Simulation summary

* SnGe2Si3N8 (No. 6), -1.2% biaxial strain in the (001) plane: GGA-PBEsol longest N–neighbour distance in the first coordination sphere 2.016 Å, lattice strain Δd/d0 of the (001) planes 0.808 %
* Nb5C2N3 (Immm): GGA-PBE longest N–neighbour distance in the first coordination sphere 2.280 Å
* Mo2NbCN2 (No. 6), -2.4% biaxial strain in the (001) plane: GGA-PBEsol longest N–neighbour distance in the first coordination sphere 2.143 Å, lattice strain Δd/d0 of the (001) planes 2.862 %
* YSc2In2N5 (No. 71), -2% biaxial strain in the (100) plane: GGA-PBEsol longest N–neighbour distance in the first coordination sphere 2.332 Å, lattice strain Δd/d0 of the (100) planes 1.136 %
* YGaAlN3 (No. 4), +2.4% uniaxial strain along [010]: GGA-PBE longest N–neighbour distance in the first coordination sphere 2.017 Å, mean transverse strain ε_trans -0.646 %
* Sc2InAlN4 (No. 10), -3% biaxial strain in the (010) plane: GGA-PBE longest N–neighbour distance in the first coordination sphere 2.267 Å, lattice strain Δd/d0 of the (010) planes 1.749 %
* Pb2ZrGeN4 (No. 8), -3% biaxial strain in the (100) plane: GGA-PBEsol longest N–neighbour distance in the first coordination sphere 2.307 Å, lattice strain Δd/d0 of the (100) planes 2.942 %
* HfZr2Ti2N5 (No. 12), +1% biaxial strain in the (001) plane: GGA-PBE longest N–neighbour distance in the first coordination sphere 2.298 Å, lattice strain Δd/d0 of the (001) planes -0.627 %